Simulation summary

Crystal  Space group  Functional  Refractive index perpendicular to the c axis at 589 nm  RI at 589 nm (along c)
GeAtBr  P3m1, No. 156  r2SCAN+rVV10 shifted to the HSE06 gap  3.21  2.98
Mo$_{2}$GaRbO$_{8}$  P$\bar{3}$m1, No. 164  r2SCAN shifted to the HSE06 gap  1.86  1.89